Computed values

## extra F atom at an interstitial site near the amorphous Al2O3/amorphous InGaZn4O7 interface, 3.7 Å into the amorphous Al2O3 from interface 1, bonded to 1 Al at charge +1, bonded to 2 Al at charge -1
hybrid DFT (HSE06) results
remark: one site in one model
M_tot (spin) for charge state 0: 1 μ_B
d(F–Al), shortest bond of the F atom, q = 0: 1.847 Å
intrinsic atomic orbital charge, F atom, q = 0: -0.48 e
largest Hirshfeld-projected spin on any one atom, an O atom, charge state 0: 0.73 μ_B